At the HSE06+D3(BJ)//r2SCAN+rVV10 level, Pt_6/GaN(101̄0) (clean surface) (lowest form found, unreacted with the surface) (remark: the same calculation in r2SCAN+rVV10 missed its lab check; a larger cell may hold a lower, longer shape) shows an Eb = [n E_adatom/slab − E_cluster/slab − (n − 1) E_slab]/n of 0.82 eV, an E_bind per atom, free-atom reference (positive = stable) of 4.63 eV and an energy required to break up into separate 4- and 2-atom clusters on the surface of 2.09 eV. At the HSE06 hybrid DFT level, a Ga monovacancy (V_Ga) in gallium monoarsenide (charge -2, spin 1/2, about C3v symmetry, nucleus: As with 3 Ga at 2.43 to 2.44 Å, 3.7 Å from the atom with the most spin, mean of 3 alike) (remark: sensitive to the k-mesh; the isotropic part lacks core polarization; in a test radical the isotropic part was over 25% off the all-electron value) shows an A_iso(⁷⁵As) of 67.8 MHz and a ⁷⁵As anisotropic hyperfine constant b (A∥ = a + 2b) of 9.14 MHz. According to PBE0-D3(BJ)//ωB97X-D3(BJ), the gas-phase dissociative ionization e⁻ + MoMeF4 → MoMeF3⁺ + F + 2 e⁻ (remark: not checked against measurements) has a thermochemical threshold at 0 K of 12.74 eV. According to scalar-relativistic r2SCAN, an isolated pair of neutral Zr and Nb atoms (lowest electronic state found, spin-unrestricted) has a N↑ − N↓ at 0.8 Å separation of 1, a N↑ − N↓ at 0.9 Å separation of 1, a N↑ − N↓ at 1 Å separation of 1, a N↑ − N↓ at 1.1 Å separation of 1, a N↑ − N↓ at 1.2 Å separation of 1 and a N↑ − N↓ at 1.3 Å separation of 1. According to r2SCAN with a full core hole, an O atom (neighbours Ga at 1.85 Å (which has 4 O), Ga at 1.87 Å (4 O), Zn at 2.09 Å (3 O); 3.16 Å from the defect) at an O vacancy (charge 0; the missing O was bonded to 1 In, 1 Ga and 2 Zn; nearest metals Zn at 1.6 Å, Ga at 1.8 Å, Zn at 1.8 Å, In at 2.9 Å and Zn at 3.4 Å) in amorphous InGaZnO_x (In/Ga/Zn molar ratio 2/1/2) (1 eV broadening, energy scale calibrated to ZnO's measured peak) (remark: not checked against measurements; a learned potential made the glass) has a X-ray absorption cross-section σ at O K-edge peak 1 of 4 of 0.97 Mb, an absolute height of the 2nd of 4 peaks in the oxygen K-edge absorption spectrum of 1.08 Mb, a σ_peak (O K-edge XAS, peak 3 of 4) of 0.97 Mb and a maximum cross-section of the 4th of 4 peaks in the O K-edge absorption spectrum of 0.40 Mb. According to PBEsol ΔSCF on r2SCAN+rVV10 geometries, an S atom (bonded to H and C, and to Hf of the surface) of intact adsorbed MeSH on amorphous HfO₂ surface at a coverage of 6.7 OH per nm² (coverage 0.84 per nm²) (remark: not checked against measurements; one small patch, and a learned potential made the glass) has a core-level S 2p3/2 binding-energy shift (relative to S bonded to H and C in gaseous MeSH) of -1.11 eV. According to HSE06 on r2SCAN geometries, an H atom (neighbours In at 1.97 Å (which has 6 O), In at 2.03 Å (5 O), In at 2.08 Å (4 O); nearest O at 2.61 and 2.62 Å) at an O vacancy holding two H (charge 0; as two H on metals; the missing O was bonded to 3 In; nearest metals In at 1.9 Å, In at 2.1 Å, In at 2.1 Å, In at 3.7 Å and In at 3.7 Å) in amorphous indium-gallium oxide (3:1 In:Ga) (remark: such values missed their lab check, which had only other elements; a learned potential made the glass) has a ²H quadrupole coupling C_Q (eQV_zz/h) of -0.038 MHz and an EFG asymmetry parameter η of 0.22. According to DD-PBE0, interstitial H in amorphous In-Zn oxide (In:Zn = 5:1) (mean over sites) (remark: a learned potential made the glass; not checked against measurements; leaves out levels buried in the valence band, so may be too shallow; some of its traps are shallow in r2SCAN, and may ionise in a larger cell) has a filled Kohn-Sham defect level relative to the conduction band minimum (charge -1, as a hydroxyl beside two trapped electrons) of -1.08 eV. According to PBE0-D3(BJ)//ωB97X-D3(BJ), the gas-phase dissociative electron attachment e⁻ + NFCl2 → NFCl⁻ (as loosely held pieces) + Cl (remark: not checked against measurements; a ground state's spin is unsure) has a thermochemical threshold at 0 K of -0.17 eV. At the r2SCAN meta-GGA level, a Zn atom (bonded to 4 O; 3.74 Å from the defect) at an O vacancy (charge 0; the missing O was bonded to 2 In and 1 Zn; nearest metals In at 1.3 Å, In at 2.2 Å, Zn at 2.8 Å, Ga at 3.2 Å and In at 3.5 Å) in amorphous InGaZnO_x (In/Ga/Zn molar ratio 3/1/1) (remark: not checked against measurements; a learned potential made the glass; includes a lasting rearrangement of the glass; with the core hole its sign may differ) shows a Zn 1s BE shift (initial state only) vs. mean Zn BE of the defect-free film of 0.04 eV and a change in the atom's initial-state Zn 1s binding energy on introducing the defect of 0.13 eV. At the HSE06 on r2SCAN geometries level, an O atom (bonded to 1 In, 1 Ga and 1 Zn; 2.58 Å from the defect) at an O vacancy holding one H (charge -1; as H on metal; the missing O was bonded to 1 In, 1 Ga and 1 Zn; nearest metals In at 1.7 Å, Zn at 1.8 Å, Ga at 2.3 Å, In at 3.7 Å and In at 4.2 Å) in low-density amorphous InGaZnO₄ (4.75 g/cm³) (remark: such values missed their lab check; a learned potential made the glass; metals trap two of the electrons, and in HSE06 such forms are almost never as stable as charge +1) shows an electric quadrupole coupling constant C_Q of the O-17 nucleus of 6.07 MHz. At the HISS level, the B-In pair (B_Si–In_Si) in elemental silicon (net spin 0 μB at charge 0 and 1 μB at charge -1) (remark: the spin is unsure; such barriers missed their lab check, and real ones can be far lower) shows a Marcus activation energy for electron capture by the defect in charge state 0 of 0.62 eV and a hole capture barrier from Marcus theory (initial charge state -1) of 0.01 eV. At the r2SCAN+rVV10 level, La-doped m-ZrO₂ (P21/c), 12.5 cat% La, with 3.12% compensating O vacancies (clamped to the polar phase's (111) plane at +2% biaxial strain, in its own lowest orientation, one quasi-random Zr28La4O62 cell) shows an average AIM (Bader) charge of La of 2.15 e, an average AIM (Bader) charge of Zr of 2.67 e and an average AIM (Bader) charge of O of -1.34 e. At the r2SCAN+rVV10//rev-vdW-DF2 level, the bond scission of adsorbed CH₃CNH that gives CH₂CNH* and H* on rhodium (111) (remark: not checked against measurements; the slab's lower magnetic state isn't used) shows a surface reaction energy ΔE, each adsorbate in its own cell of 0.08 eV. According to r2SCAN-D4//ωB97X-D3(BJ), the gas-phase DEA reaction CH₂FCN + e⁻ → CH₂CN⁻ + F (parent molecule: fluoroacetonitrile) (remark: not checked against measurements) has a thermochemical threshold at 0 K of 2.55 eV. According to rev-vdW-DF2//r2SCAN+rVV10, the reaction SiMe(NMe2)3 → SiMe(NMe2)2* + NMe2* (SiMe(NMe2)3 = tris(dimethylamino)(methyl)silane) on bare Cu(111) (0.88 nm² cell) (remark: not checked against measurements) has a reaction energy to the adsorbed products relative to the separated reactants (annealed surface) of -0.13 eV. According to rev-vdW-DF2, a bilayer of α-In2Se3 (fourfold side down) sliding from AbBcA BaAcB to AbBcA CbBaC stacking (sites lettered from the bottom, anions in capitals) (remark: not checked against measurements; rough, as the gap is nearly or fully closed; a layer's own planes slip at some shifts, so it may keep its form only by symmetry; sensitive to the choice of valence shells; a change to the β form may be easier than sliding) has a sliding barrier (out of AbBcA CbBaC stacking) of 22.80 meV per unit cell, a sliding barrier per area (out of AbBcA CbBaC stacking) of 1.600 meV/Å² and a sliding barrier (out of AbBcA BaAcB stacking) of 21.34 meV per unit cell. At the ωB97M-V//r2SCAN+rVV10 level, the reaction O-H* + Ru(EtCp)(dmpd) → O-Ru(EtCp)* + Hdmpd (Ru(EtCp)(dmpd) = (2,4-dimethylpentadienyl)(ethylcyclopentadienyl)ruthenium) on SiOCH, modeled as methylated amorphous SiO₂ with 2.8 Si-CH₃ and 1.4 OH per nm² (1.45 nm² cell) (remark: r2SCAN+rVV10 missed its lab check on barriers; one patch of a glass that a learned potential made; the saddle may be that of another motion; the slab may have a lower form) shows a surface reaction barrier starting from the adsorbed state of 1.52 eV and an apparent activation energy relative to the separated reactants of 0.43 eV. According to r2SCAN meta-GGA, the substitutional Cu-Ti pair (both on Al sites) in cubic aluminium (Fm3̄m) (108-site supercell, 4.85 Å apart, on lattice sites 4.88 Å apart, sharing 2 host neighbours) has a relaxation volume change ΔV_rel on pairing of 0.4 Å^3, a largest shift in position of any host atom of 0.05 Å, a q_Bader(Cu) of -0.85 e, a nearest Cu–Al separation of 2.77 Å, a displacement of Cu from the ideal lattice site of 0.02 Å and a q_Bader(Ti) of 0.92 e. At the r2SCAN ΔSCF on r2SCAN+rVV10 geometries level, a C atom (bonded to 3 C and Ru; one of 2 alike) of intact adsorbed tricarbonyl(2,3-dimethylbutadiene)ruthenium on adsorbate-free Ru(0001) (coverage 0.99 per nm²) (remark: not checked against measurements; at best metastable, as a reacted form is lower; a charge-transfer final state, so the main line may lie higher) shows a core-level C 1s binding-energy shift (relative to C bonded to 3 C and Ru in gaseous Ru(dmbd)(CO)3, after adding the adsorbate-free surface's work function) of -1.17 eV and a final-state (screening) part of the C 1s shift (relative to C bonded to 3 C and Ru in gaseous Ru(dmbd)(CO)3, after adding the adsorbate-free surface's work function) of -1.91 eV. According to a collision-limit estimate on r2SCAN-D4//PBE0-D3(BJ), the gas-phase reaction HfCpH3 → HfCpH2 + H (remark: not checked against measurements) has an upper limit of log10 k∞ (k∞ in s⁻¹) at 200 °C of -17.5, an upper limit of log10 k∞ (k∞ in s⁻¹) at 300 °C of -11.3 and an upper limit of log10 k∞ (k∞ in s⁻¹) at 400 °C of -6.9. At the PBE0-D3(BJ)//ωB97X-D3(BJ) level, the gas-phase DEA reaction IrO₄ + e⁻ → IrO₃⁻ + O (remark: not checked against measurements) shows a thermochemical threshold at 0 K of -0.88 eV. According to r2SCAN with semicore states, an O atom (bonded to 3 In and 1 Zn at 1.96 to 2.28 Å) in amorphous InGaZnO_x (In/Ga/Zn molar ratio 5/1/3) (defect-free, quenched sample 2) (remark: such values missed their lab check; a learned potential made the glass) has an electric quadrupole coupling constant C_Q of the O-17 nucleus of -1.43 MHz. According to ωB97M-V//ωB97X-D3(BJ), the fragmentation of gaseous SbFBr⁺ to SbF⁺ and a neutral Br atom (remark: not checked against measurements) has a D(0 K) of 2.93 eV. According to r2SCAN meta-GGA, Mgᵢ diffusion in indium monophosphide (path: the lowest for long-range travel, charge +2) has a migration energy of 1.01 eV. At the r2SCAN+rVV10 level, (Y, Ta) co-doped monoclinic ZrO₂ (P21/c) with 12.5% Y and 12.5% Ta on the cation sites (stress-free, one quasi-random Zr24Y4Ta4O64 cell) shows an average AIM (Bader) charge of Y of 2.23 e, an average AIM (Bader) charge of Zr of 2.68 e, an average AIM (Bader) charge of Ta of 3.03 e and an average AIM (Bader) charge of O of -1.33 e. According to GGA-PBEsol, Sc-doped wurtzite AlN with Sc on 37.5% of cation sites (stress-free, one quasi-random Al30Sc18N48 cell, single domain) has a 33 component of the piezoelectric stress tensor e of 2.81 C/m2, a 31 component of the piezoelectric stress tensor e of -0.79 C/m2, a 15 component of the piezoelectric stress tensor e of -0.24 C/m2 and an e31,f of -3.07 C/m2. At the r2SCAN+rVV10 level, the reaction P=O + NH3 → P(NH2)-OH of one molecule with one P=O bond in phosphorus-doped oxide (PSG) with 1 P per 8 Si (Si₃₂P₄O₇₄ cell) (at one 1.45 Å bond picked as typical, with the attacked P bonded to 4 O, and the double bond's O to 1 P) (remark: this method missed its lab check on reaction energies; the glass is a bond-switching model; other bonds change too) shows a product-state energy with the free molecule plus empty glass as the zero of energy (negative = more stable) of 0.54 eV. According to PBE0-D3(BJ)/SMD//B3LYP-D4, the hydrolytic cleavage of the Si–H bond in Si(OH)F₂-H in liquid water (3 further explicit waters, in pure water, an alternative to the lowest path found, associative path) (remark: this method missed its lab check) has a ΔG‡(25 °C, largest rise from reactants or any earlier minimum) of 69.5 kJ mol⁻¹. At the HSE06 hybrid DFT level, a Si atom (bonded to 1 H at 1.59 Å, 2 Si at 2.36 to 2.38 Å and 1 Ge at 2.38 Å; bonded to the added H; 3.0 Å into the Si0.75Ge0.25 from the interface) at interstitial H (charge +1; 3.8 Å into the Si0.75Ge0.25 from the interface) in a stack of SiO2 on Si0.75Ge0.25(001) strained to Si (remark: one small model of the interface; the alloy is an ordered stand-in) shows a q_Si (IAO, ground state) of 0.24 e. According to r2SCAN on r2SCAN+rVV10 geometries, Y substituting for Al at the 180° domain wall on (101̄0) in wurtzite AlN (the zigzag inversion boundary IDB*, charge 0, one defect per 93 Å² of wall) (remark: not checked against measurements) has an E_bind (defect–wall, positive when attractive) of 0.052 eV and a defect energy offset between the two domains, magnitude of 0.000 eV. At the transition-state theory on optB88-vdW//r2SCAN+rVV10 (no better than guessing on published processes) level, the initial uptake of RuO4 with no inhibitor on clean Ru(0001) slab versus a β-Si₃N₄(0001) slab with mixed termination (6.0 OH + 6.0 NH per nm²) (precursor at 10 Pa) (remark: r2SCAN+rVV10 missed its lab check on sticking probabilities; first steps on ideal surfaces, not a film's selectivity; the limits are for a further step that takes 1 s or no time; the slab has a lower form; this approach missed its lab check on selectivity; uptake on Ru(0001) may be too high) shows a lower limit of the base-10 logarithm of the rate of uptake on Ru(0001) relative to that on hydroxylated Si₃N₄ at 150 °C of 11.9, a lower limit of the base-10 logarithm of the rate of uptake on Ru(0001) relative to that on hydroxylated Si₃N₄ at 250 °C of 10.3, a lower limit of the base-10 logarithm of the rate of uptake on Ru(0001) relative to that on hydroxylated Si₃N₄ at 350 °C of 9.1, an upper limit of lg of the ratio of uptake rates, Ru(0001) over hydroxylated Si₃N₄, at 150 °C of 23.0, an upper limit of lg of the ratio of uptake rates, Ru(0001) over hydroxylated Si₃N₄, at 250 °C of 21.8 and an upper limit of lg of the ratio of uptake rates, Ru(0001) over hydroxylated Si₃N₄, at 350 °C of 20.9.